Na2Ag2US4 (C2/m) by r2SCAN → absolute local spin moment on U including SOC 1.79 μB, net spin magnetic moment including spin–orbit interaction 1.88 μB per formula unit